{"formula": "WNi12Sn3", "sg": "P4/mmm", "xc": "r2SCAN", "volume [Å3/atom]": 12.3}